We ran PBE on the (110) facet of cubic PtZrSi in F$\bar{4}$3m (10.8 Å slab) and found that its mean distance to the nearest neighbour is 2.571 Å, its distance between the film's outermost nuclei is 8.793 Å and its shortest distance between two atoms is 2.460 Å.

When the (11$\bar{2}$0) facet of trigonal YLaO$_3$ in P3m1 (3.8 Å slab) is calculated with PBE0@PBE, the calculated smallest direct gap is 5.304 eV.